With r2SCAN ΔSCF on r2SCAN+rVV10 geometries, we obtain for a Sn atom (in C6H18N3Sn; bonded to 3 N, and to Ge of the surface) of reacted Sn(NMe2)4 (split into C6H18N3Sn (on Ge) and C2H6N (on Si)) on dimerized (100) surface of Si0.5Ge0.5 with (2×1) periodicity and one hydrogen atom adsorbed on each dimer atom (adsorbed at an areal density of 0.82/nm²) (remark: not checked against measurements; one random arrangement of the alloy; other products may be lower) a core-level Sn 3d5/2 binding-energy shift (relative to Sn bonded to 4 N in gaseous Sn(NMe2)4) of -1.13 eV, an initial-state part of the Sn 3d5/2 shift (relative to Sn bonded to 4 N in gaseous Sn(NMe2)4) of 0.53 eV and a final-state (screening) part of the Sn 3d5/2 shift (relative to Sn bonded to 4 N in gaseous Sn(NMe2)4) of -1.66 eV. Calculations on a Sn atom (in C6H18N3Sn; bonded to 3 N, and to 2 Ru of the surface) of reacted Sn(NMe2)4 (split into C6H18N3Sn (on Ru) and C2H6N (on Ru)) on Ru(0001) with one hcp-bound O atom per four top-layer Ru atoms (2×2 periodicity) (adsorbed at an areal density of 0.99/nm²) with r2SCAN ΔSCF on r2SCAN+rVV10 geometries (remark: not checked against measurements; other products may be lower) yield a core-level Sn 3d5/2 binding-energy shift (relative to Sn bonded to 4 N in gaseous Sn(NMe2)4, after adding the adsorbate-free surface's work function) of -0.72 eV, an initial-state part of the Sn 3d5/2 shift (relative to Sn bonded to 4 N in gaseous Sn(NMe2)4, after adding the adsorbate-free surface's work function) of 1.67 eV and a final-state (screening) part of the Sn 3d5/2 shift (relative to Sn bonded to 4 N in gaseous Sn(NMe2)4, after adding the adsorbate-free surface's work function) of -2.39 eV. With PBEsol ΔSCF on r2SCAN+rVV10 geometries, we obtain for a Sn atom (bonded to 3 Cl, and to Ru of the surface) of intact adsorbed SnCl4 on bare (110) face of RuAl (adsorbed at an areal density of 1.00/nm²) (remark: not checked against measurements; partly dissociated, with a bond stretched by over 18%; at best metastable, as a reacted form is lower) a XPS chemical shift of Sn 3d5/2 vs. Sn bonded to 4 Cl in SnCl4(g) (adsorbate-free surface work function added) of -4.21 eV. Calculations on a Sn atom (in C4H14N3Sn; bonded to 3 N, and to O of the surface) of the adsorbed product of the step O-Sn(NMe2)3* + NH3 → O-Sn(NH2)(NMe2)2* + HNMe2 (earlier: Sn(NMe2)4 binds at O-H and loses NMe2 as HNMe2) on α-cristobalite SiO2(101) with 4.9 Q³ silanols/nm² (adsorbed at an areal density of 0.61/nm²) with PBEsol ΔSCF on r2SCAN+rVV10 geometries (remark: not checked against measurements; the product may have lower forms) yield a core-level Sn 3d5/2 binding-energy shift (relative to Sn bonded to 4 N in gaseous Sn(NMe2)4) of 1.20 eV. Calculations on a Sn atom (bonded to 4 F, and to 2 O of the surface) of intact adsorbed SnF4 on hydroxylated α-Al2O3(0001), with 15.3 bridging OH per nm² (coverage 0.73 per nm²) with PBEsol ΔSCF on r2SCAN+rVV10 geometries (remark: not checked against measurements; at best metastable, as a reacted form is lower; a bond of the surface opens) yield a Sn 3d5/2 core-level shift with respect to Sn bound to 4 F atoms in gaseous SnF4 of -4.93 eV. With PBEsol ΔSCF on r2SCAN+rVV10 geometries, we obtain for a Sn atom (bonded to 4 O) of gaseous tetrakis(tert-butoxo)tin (Sn(OtBu)4) (gas phase, single molecule) a core-level Sn 3d5/2 binding-energy shift (relative to Sn bonded to 4 C in gaseous SnMe4) of 0.81 eV. Calculations on a Sn atom (bonded to 4 N) of gaseous tetrakis(ethylmethylamido)tin (Sn(NEtMe)4) (isolated molecule) with RPBE ΔSCF on r2SCAN+rVV10 geometries yield a core-level Sn 3d5/2 binding-energy shift (relative to Sn bonded to 4 C in gaseous SnMe4) of 0.11 eV. With RPBE ΔSCF on r2SCAN+rVV10 geometries, we obtain for a Sn atom (bonded to 4 O) of gaseous bis(acetylacetonato)tin (Sn(acac)2) (gas phase, single molecule) a core-level Sn 3d5/2 binding-energy shift (relative to Sn bonded to 4 C in gaseous SnMe4) of 0.59 eV. With RPBE ΔSCF on r2SCAN+rVV10 geometries, we obtain for a Sn atom (bonded to Ni of the surface) of intact adsorbed SnCl4 on bare (110) face of NiAl (adsorbed at an areal density of 1.08/nm²) (remark: not checked against measurements; partly dissociated, with a bond stretched by over 18%; at best metastable, as a reacted form is lower) a XPS chemical shift of Sn 3d5/2 vs. Sn bonded to 4 Cl in SnCl4(g) (adsorbate-free surface work function added) of -4.47 eV. With RPBE ΔSCF on r2SCAN+rVV10 geometries, we obtain for a Sn atom (in C6H20N3Sn, which has no bond to the surface; bonded to 3 N) of reacted Sn(NMe2)4 (split into C6H20N3Sn (with H2 from the slab, with no bond to the surface) and C2H7N (with H from the slab, with no bond to the surface)) on TiN(111), with a full layer of O in the places of the next N, and H on one O in three (coverage 1.08 per nm²) (remark: not checked against measurements; an idealized termination; other products may be lower; the hole is probably overscreened in this small cell; a charge-transfer final state, so the main line may lie higher) a core-level Sn 3d5/2 binding-energy shift (relative to Sn bonded to 4 N in gaseous Sn(NMe2)4, after adding the adsorbate-free surface's work function) of -1.46 eV.